Relaxed structures from a DFT study of Bi on As's site at the As core of the 30° Shockley partial in GaAs (F-43m)

They can include metastable forms and reference structures, such as a clean host or a free molecule. Learned potentials proposed many of the starting structures, and made any amorphous part.

The defect in the dipole's cell (As287BiGa288, charge +2), relaxed in r2SCAN:
576
Lattice="21.4436 -19.6645 0.9696 20.3312 19.6645 -0.8532 0 0 16.0337" pbc="T T T"
As 12.491 9.409 -0.363
Ga 28.724 10.22 -0.287
As 17.197 6.137 -0.186
As 24.151 6.122 -0.155
Ga 19.516 6.942 -0.154
Ga 26.458 6.933 -0.206
As 19.487 9.398 -0.169
As 26.425 9.385 -0.213
Ga 14.826 10.214 -0.237
Ga 21.802 10.206 -0.163
As 14.852 12.676 -0.209
Ga 24.111 13.477 -0.155
As 21.915 2.852 -0.072
Ga 17.265 3.684 -0.118
Ga 24.221 3.669 -0.097
As 21.802 12.664 -0.128
Ga 17.182 13.486 -0.139
As 24.139 15.935 -0.081
Ga 22.033 0.399 0.046
As 17.248 15.944 -0.05
Ga 19.576 16.778 -0.026
As 12.982 -0.438 0.148
Ga 15.232 0.414 0.068
Ga 26.865 -2.86 0.238
Ga 12.983 -2.908 0.278
As 31.642 -3.589 0.394
Ga 10.739 -6.318 0.483
Ga 31.623 -6.07 0.494
As 10.758 -3.911 0.492
As 8.392 -7.011 0.593
Ga 6.107 -2.9 0.712
Ga 33.995 -2.814 0.858
As 6.112 -0.421 0.905
Ga 3.875 0.445 0.992
As 41.216 -0.422 1.102
Ga 38.927 0.412 1.165
As 4.207 2.89 1.206
As 34.161 -0.372 1.288
Ga 6.56 3.72 1.279
As 6.629 6.169 1.375
Ga 34.49 3.743 1.506
As 34.53 6.184 1.541
Ga 8.982 6.934 1.554
Ga 11.327 10.255 1.616
As 11.422 2.807 1.681
As 32.192 2.989 1.679
As 13.686 6.13 1.718
Ga 29.91 6.992 1.674
As 29.893 9.431 1.694
Ga 13.742 3.673 1.792
As 27.623 6.131 1.79
Ga 16.014 6.945 1.802
Ga 22.992 6.936 1.85
As 15.997 9.402 1.78
As 22.96 9.39 1.837
Ga 18.322 10.212 1.832
Ga 25.27 10.2 1.8
As 25.261 12.653 1.83
As 9.569 -0.619 1.895
As 18.437 2.859 1.91
As 25.385 2.854 1.911
Ga 20.749 3.672 1.92
Ga 27.683 3.676 1.852
As 20.68 6.126 1.858
As 18.335 12.67 1.868
Ga 20.654 13.486 1.886
As 23.224 -0.419 2.049
As 30.044 -0.413 1.954
Ga 25.525 0.401 2.01
As 20.706 15.944 1.972
Ga 23.022 16.775 1.952
As 16.296 -0.414 2.122
Ga 11.757 0.396 2.097
Ga 18.59 0.409 2.073
As 18.727 -16.789 2.21
Ga 21.037 -15.954 2.174
As 21.047 -3.684 2.191
Ga 16.411 -2.869 2.217
Ga 23.361 -2.871 2.193
As 21.107 -13.5 2.254
Ga 16.5 -12.67 2.314
Ga 23.427 -12.679 2.263
As 16.506 -10.22 2.338
As 23.451 -10.223 2.291
Ga 18.815 -9.405 2.292
Ga 25.776 -9.409 2.333
As 18.793 -6.952 2.275
As 25.769 -6.953 2.307
Ga 21.106 -6.138 2.258
As 14.114 -3.7 2.3
As 28.054 -3.68 2.285
Ga 30.373 -2.825 2.322
Ga 14.158 -6.157 2.351
Ga 28.095 -6.136 2.378
Ga 9.555 -3.009 2.432
Ga 32.168 0.649 2.384
As 30.449 -10.255 2.482
Ga 11.881 -9.455 2.471
As 11.87 -7.015 2.503
As 32.791 -6.934 2.534
Ga 7.232 -6.203 2.611
As 7.247 -3.757 2.669
Ga 35.131 -6.153 2.753
As 35.188 -3.693 2.843
Ga 7.494 0.424 2.794
Ga 37.54 -2.893 2.931
As 2.806 -0.424 2.993
Ga 0.529 0.425 3.045
As 37.786 -0.439 3.151
Ga 35.501 0.362 3.255
As 7.783 2.844 3.26
As 35.617 2.85 3.464
Ga 10.162 3.592 3.603
As 10.161 6.076 3.591
Ga 33.383 6.981 3.565
As 12.492 9.406 3.646
Ga 31.087 3.843 3.692
As 31.053 6.257 3.682
Ga 12.49 6.931 3.696
Ga 28.737 10.222 3.717
As 14.928 2.853 3.841
As 28.844 2.857 3.844
As 17.188 6.127 3.822
Ga 26.466 6.947 3.799
As 19.487 9.395 3.838
As 26.432 9.398 3.794
Ga 14.822 10.218 3.772
Ga 21.804 10.209 3.844
As 14.843 12.682 3.802
As 21.921 2.855 3.933
Ga 17.253 3.672 3.892
Ga 24.224 3.671 3.909
As 24.16 6.125 3.852
Ga 19.509 6.938 3.854
As 21.814 12.668 3.878
Ga 17.173 13.486 3.874
Ga 24.128 13.486 3.851
As 24.177 15.947 3.926
Ga 22.07 0.403 4.044
Ga 28.918 0.376 3.98
As 17.23 15.944 3.97
Ga 19.556 16.774 3.988
As 19.777 -0.416 4.066
As 26.632 -0.423 4.057
Ga 15.073 0.409 4.093
As 22.176 -16.779 4.176
Ga 17.575 -15.964 4.229
Ga 24.505 -15.945 4.185
As 17.581 -3.691 4.216
As 24.535 -3.69 4.22
Ga 19.884 -2.87 4.185
As 12.755 -0.436 4.202
As 17.642 -13.506 4.303
As 24.582 -13.491 4.272
Ga 19.951 -12.682 4.265
Ga 26.912 -12.67 4.339
As 19.969 -10.225 4.294
Ga 22.286 -9.409 4.291
As 15.332 -6.964 4.339
As 22.27 -6.953 4.271
Ga 17.636 -6.143 4.281
Ga 24.59 -6.143 4.296
Ga 12.944 -2.886 4.3
Ga 26.854 -2.868 4.254
As 13.055 -10.25 4.442
As 26.949 -10.212 4.354
Ga 15.352 -9.414 4.352
As 29.299 -6.932 4.408
As 31.658 -3.586 4.399
Ga 29.285 -9.405 4.459
Ga 10.678 -6.155 4.492
Ga 31.628 -6.069 4.5
As 10.646 -3.681 4.507
As 8.385 -6.995 4.601
Ga 6.165 -2.9 4.72
As 6.39 -0.434 4.837
Ga 34.035 -2.851 4.852
Ga 4.073 0.424 4.949
Ga 32.251 0.644 4.867
As 41.14 -0.424 5.136
Ga 38.854 0.416 5.211
As 4.241 2.88 5.203
As 34.375 -0.438 5.283
Ga 6.591 3.687 5.263
As 6.643 6.147 5.368
Ga 34.511 3.745 5.483
As 34.54 6.183 5.548
As 32.228 2.968 5.643
Ga 8.985 6.934 5.556
Ga 11.326 10.255 5.623
As 11.382 2.785 5.706
As 13.675 6.113 5.73
Ga 29.906 7.002 5.711
As 29.891 9.439 5.713
Ga 13.721 3.649 5.81
Ga 27.675 3.682 5.83
As 27.619 6.137 5.798
Ga 16.006 6.934 5.81
As 15.994 9.395 5.786
As 22.959 9.388 5.844
Ga 18.32 10.206 5.838
Ga 25.269 10.196 5.809
As 25.256 12.648 5.844
As 18.441 2.858 5.913
As 25.38 2.855 5.92
Ga 20.752 3.672 5.925
As 20.681 6.125 5.864
Ga 22.994 6.935 5.854
As 18.339 12.665 5.872
Ga 20.658 13.485 5.888
Ga 23.029 16.782 5.946
As 30.243 -0.357 5.951
Ga 18.604 0.409 6.043
Ga 25.491 0.401 6.048
As 20.713 15.944 5.97
As 16.316 -0.422 6.063
As 23.202 -0.421 6.075
As 18.712 -16.787 6.224
Ga 21.026 -15.951 6.187
As 21.045 -3.686 6.204
Ga 16.417 -2.875 6.21
Ga 23.357 -2.872 6.205
As 21.101 -13.496 6.265
Ga 16.506 -12.668 6.319
Ga 23.421 -12.672 6.273
As 16.509 -10.219 6.348
As 23.452 -10.216 6.3
Ga 18.817 -9.405 6.303
Ga 25.777 -9.4 6.346
As 18.794 -6.953 6.288
As 25.777 -6.942 6.316
Ga 14.166 -6.166 6.346
Ga 21.105 -6.139 6.27
As 14.125 -3.713 6.283
As 28.077 -3.66 6.289
Ga 30.402 -2.789 6.32
Ga 11.628 0.383 6.264
Ga 11.881 -9.454 6.443
As 11.871 -7.014 6.439
Ga 28.106 -6.122 6.385
As 30.449 -10.256 6.489
As 32.787 -6.934 6.544
Ga 7.228 -6.213 6.63
Ga 9.525 -3.011 6.621
As 7.224 -3.772 6.712
Ga 35.125 -6.152 6.773
As 35.171 -3.692 6.878
As 2.86 -0.414 6.921
Ga 37.518 -2.882 6.951
Ga 0.572 0.426 6.997
Ga 7.347 0.437 6.956
As 37.695 -0.421 7.206
As 9.516 -0.616 7.257
Ga 35.4 0.439 7.344
As 7.755 2.857 7.287
As 35.596 2.896 7.485
Ga 10.147 3.607 7.623
As 10.153 6.085 7.601
Ga 33.377 6.981 7.568
Ga 31.089 3.724 7.678
As 31.073 6.175 7.679
Ga 12.487 6.934 7.704
As 12.492 9.407 7.653
Ga 28.724 10.222 7.729
As 14.95 2.853 7.846
As 28.816 2.881 7.842
As 17.195 6.134 7.829
Ga 26.459 6.936 7.81
As 19.486 9.396 7.847
As 26.427 9.388 7.804
Ga 14.825 10.213 7.779
As 14.851 12.675 7.807
Ga 29.003 0.437 7.915
As 21.918 2.853 7.943
Ga 17.263 3.682 7.896
Ga 24.223 3.671 7.918
As 24.152 6.123 7.861
Ga 19.514 6.941 7.861
Ga 21.803 10.207 7.852
As 21.803 12.664 7.888
Ga 17.181 13.485 7.876
Ga 24.113 13.477 7.86
As 24.135 15.934 7.937
As 26.703 -0.411 8.035
As 17.246 15.943 7.966
Ga 19.574 16.777 7.989
As 12.973 -0.459 8.148
As 19.74 -0.415 8.077
Ga 15.219 0.414 8.065
Ga 22.039 0.4 8.061
As 22.188 -16.78 8.174
Ga 17.572 -15.958 8.245
Ga 24.517 -15.949 8.182
As 17.57 -3.688 8.225
As 24.544 -3.681 8.226
Ga 19.874 -2.868 8.194
As 17.639 -13.501 8.315
As 24.586 -13.494 8.271
Ga 19.949 -12.679 8.277
Ga 26.921 -12.688 8.335
As 19.971 -10.223 8.304
Ga 22.287 -9.405 8.301
As 15.321 -6.965 8.349
As 22.275 -6.95 8.28
Ga 17.627 -6.142 8.289
Ga 24.595 -6.135 8.303
Ga 12.991 -2.921 8.3
Ga 26.865 -2.859 8.255
As 13.037 -10.237 8.443
As 26.951 -10.225 8.358
Ga 15.343 -9.417 8.361
As 29.294 -6.935 8.417
As 31.641 -3.589 8.411
Ga 29.283 -9.408 8.466
Ga 10.732 -6.312 8.483
Ga 31.622 -6.07 8.51
As 10.76 -3.901 8.487
As 8.392 -7.008 8.61
Ga 6.099 -2.899 8.734
Ga 33.994 -2.813 8.875
As 6.136 -0.424 8.883
Ga 3.897 0.449 8.986
As 41.206 -0.423 9.113
Ga 38.92 0.413 9.18
As 4.217 2.89 9.221
As 34.159 -0.372 9.306
Ga 6.582 3.693 9.284
As 6.635 6.15 9.385
Ga 34.489 3.743 9.524
As 34.53 6.184 9.559
Ga 8.981 6.937 9.569
Ga 11.327 10.255 9.631
As 11.431 2.814 9.689
As 32.191 2.988 9.696
As 13.689 6.133 9.734
Ga 29.91 6.99 9.689
As 29.894 9.428 9.708
As 9.583 -0.623 9.792
Ga 13.749 3.677 9.81
As 27.623 6.13 9.806
Ga 16.017 6.946 9.818
As 15.998 9.403 9.796
Ga 18.322 10.212 9.848
Ga 25.27 10.2 9.816
As 25.261 12.654 9.847
As 18.439 2.859 9.923
As 25.385 2.854 9.927
Ga 20.75 3.673 9.934
Ga 27.683 3.675 9.868
As 20.681 6.126 9.874
Ga 22.993 6.936 9.866
As 22.96 9.391 9.853
As 18.335 12.67 9.884
Ga 20.653 13.485 9.901
As 30.044 -0.413 9.972
Ga 25.525 0.401 10.027
As 20.702 15.943 9.987
Ga 23.016 16.773 9.966
As 16.305 -0.417 10.112
As 23.224 -0.418 10.066
Ga 11.771 0.402 10.075
Ga 18.596 0.41 10.078
As 18.724 -16.788 10.227
Ga 21.034 -15.952 10.189
As 21.048 -3.683 10.208
Ga 16.419 -2.872 10.229
Ga 23.361 -2.87 10.21
As 21.105 -13.498 10.271
Ga 16.5 -12.671 10.332
Ga 23.425 -12.678 10.277
As 23.45 -10.222 10.307
Ga 18.814 -9.405 10.31
Ga 25.774 -9.406 10.348
As 18.794 -6.952 10.293
As 25.768 -6.951 10.323
Ga 21.106 -6.137 10.276
As 14.126 -3.711 10.315
As 28.053 -3.68 10.302
Ga 30.373 -2.825 10.339
As 16.506 -10.221 10.355
Ga 14.165 -6.166 10.364
Ga 28.095 -6.135 10.395
Ga 9.555 -3.02 10.415
Ga 32.167 0.649 10.403
As 30.448 -10.253 10.497
Ga 11.884 -9.464 10.476
As 11.877 -7.027 10.493
As 32.791 -6.934 10.549
Ga 7.234 -6.202 10.63
As 7.247 -3.754 10.686
Ga 35.131 -6.152 10.769
Ga 7.486 0.425 10.771
As 35.187 -3.693 10.859
Ga 37.539 -2.892 10.947
As 2.8 -0.424 10.977
Ga 0.524 0.426 11.047
As 37.785 -0.438 11.168
Ga 35.5 0.363 11.273
As 7.8 2.838 11.28
As 35.615 2.851 11.482
Ga 10.181 3.604 11.614
As 10.165 6.085 11.604
Ga 33.382 6.984 11.582
Ga 31.086 3.843 11.709
As 31.052 6.257 11.699
Ga 12.496 6.939 11.711
As 12.494 9.412 11.662
Ga 28.737 10.215 11.732
As 17.193 6.131 11.839
Ga 26.465 6.943 11.815
As 26.43 9.394 11.81
Ga 14.825 10.222 11.788
As 14.844 12.685 11.818
As 14.939 2.859 11.856
As 21.919 2.854 11.95
As 28.844 2.857 11.861
Ga 17.262 3.676 11.907
Ga 24.222 3.669 11.926
As 24.159 6.123 11.868
Ga 19.513 6.94 11.87
As 19.488 9.397 11.854
Ga 21.804 10.209 11.86
As 21.811 12.668 11.894
Ga 17.174 13.488 11.89
Ga 24.124 13.484 11.867
As 24.171 15.946 11.942
Ga 28.917 0.376 11.997
As 17.23 15.946 11.987
Ga 19.556 16.776 12.004
As 19.772 -0.416 12.081
As 26.631 -0.423 12.075
Ga 15.104 0.413 12.081
Ga 22.066 0.403 12.06
As 22.175 -16.779 12.188
Ga 17.574 -15.963 12.246
Ga 24.503 -15.943 12.195
As 17.582 -3.689 12.234
As 24.534 -3.689 12.238
Ga 19.884 -2.869 12.202
As 12.8 -0.443 12.16
As 17.641 -13.505 12.321
As 24.581 -13.49 12.284
Ga 19.95 -12.681 12.283
Ga 26.911 -12.669 12.341
As 19.968 -10.224 12.312
Ga 22.285 -9.408 12.308
As 22.269 -6.953 12.289
Ga 17.635 -6.143 12.298
Ga 24.59 -6.143 12.313
Ga 12.957 -2.899 12.312
Ga 26.853 -2.868 12.272
As 26.949 -10.211 12.365
Ga 15.352 -9.415 12.37
As 15.331 -6.966 12.358
As 29.299 -6.932 12.425
As 31.659 -3.586 12.416
As 13.053 -10.247 12.457
Ga 29.285 -9.404 12.475
Ga 10.688 -6.19 12.48
Ga 31.629 -6.069 12.516
As 10.666 -3.726 12.472
As 8.385 -7.004 12.615
Ga 6.158 -2.903 12.739
As 6.349 -0.426 12.82
Ga 34.036 -2.85 12.869
Ga 4.037 0.426 12.936
Ga 32.251 0.645 12.886
As 41.146 -0.423 13.148
Ga 38.858 0.415 13.226
As 4.234 2.881 13.214
As 34.376 -0.437 13.301
Ga 6.578 3.708 13.259
As 6.639 6.162 13.373
Ga 34.51 3.749 13.501
As 34.538 6.187 13.567
Ga 8.986 6.934 13.571
Ga 11.327 10.256 13.64
As 11.428 2.848 13.712
As 32.228 2.97 13.66
As 13.692 6.146 13.747
Ga 29.905 7.001 13.729
As 29.891 9.438 13.73
Ga 13.756 3.693 13.825
Ga 27.674 3.681 13.847
As 27.618 6.136 13.815
Ga 16.021 6.953 13.827
As 16.001 9.408 13.802
Ga 25.261 10.181 13.826
As 18.44 2.858 13.932
As 25.378 2.854 13.937
Ga 20.751 3.669 13.943
As 20.679 6.122 13.881
Ga 22.99 6.929 13.871
As 22.952 9.38 13.861
Ga 18.326 10.214 13.855
As 25.238 12.628 13.86
As 18.341 12.671 13.889
Ga 20.66 13.488 13.906
As 30.242 -0.356 13.968
As 20.714 15.947 13.987
Ga 23.028 16.784 13.963
As 16.309 -0.417 14.08
As 23.197 -0.421 14.092
Ga 18.6 0.408 14.06
Ga 25.487 0.4 14.065
As 18.712 -16.787 14.24
Ga 21.026 -15.951 14.202
As 21.043 -3.685 14.222
Ga 16.417 -2.871 14.227
Ga 23.355 -2.873 14.222
Ga 11.803 0.468 14.201
As 21.102 -13.497 14.281
Ga 16.506 -12.667 14.338
Ga 23.422 -12.672 14.288
As 23.452 -10.216 14.316
Ga 18.815 -9.404 14.321
As 18.791 -6.951 14.306
As 25.777 -6.943 14.332
Ga 21.103 -6.139 14.288
As 14.125 -3.711 14.303
As 28.077 -3.66 14.306
Ga 30.402 -2.789 14.337
As 16.507 -10.217 14.368
Ga 25.778 -9.401 14.36
Ga 14.163 -6.166 14.363
Ga 28.107 -6.122 14.402
As 30.45 -10.255 14.505
Ga 11.88 -9.451 14.462
As 11.867 -7.011 14.456
As 32.788 -6.933 14.561
Ga 7.207 -6.248 14.644
Ga 9.533 -3.186 14.585
As 7.203 -3.816 14.72
Ga 35.126 -6.151 14.79
As 35.173 -3.691 14.895
As 2.863 -0.412 14.939
Ga 37.52 -2.881 14.969
Ga 0.573 0.424 15.014
Ga 7.126 0.549 14.966
Bi 9.493 -0.577 15.135
As 37.701 -0.42 15.224
As 7.717 2.915 15.304
Ga 35.404 0.439 15.361
As 35.598 2.896 15.502
Ga 10.152 3.595 15.641
As 10.15 6.079 15.618
Ga 33.375 6.988 15.587
Ga 31.089 3.725 15.696
As 31.072 6.177 15.697
Ga 12.486 6.935 15.723
Ga 29.002 0.437 15.931
As 14.954 2.856 15.866
As 28.816 2.881 15.859
As 19.731 -0.414 16.099
As 26.702 -0.411 16.051
As 22.186 -16.78 16.189
Ga 24.514 -15.948 16.198
As 17.564 -3.684 16.245
As 24.544 -3.682 16.243
Ga 19.87 -2.867 16.213
Ga 17.574 -15.958 16.262
As 17.641 -13.501 16.331
As 24.586 -13.494 16.287
Ga 19.951 -12.68 16.294
Ga 26.919 -12.684 16.349
As 19.972 -10.224 16.321
Ga 22.288 -9.406 16.318
As 22.275 -6.951 16.297
Ga 17.622 -6.139 16.308
Ga 24.596 -6.137 16.32
As 26.951 -10.222 16.374
Ga 15.34 -9.413 16.38
As 15.315 -6.96 16.37
As 29.295 -6.935 16.434
As 13.033 -10.228 16.466
Ga 29.285 -9.409 16.483
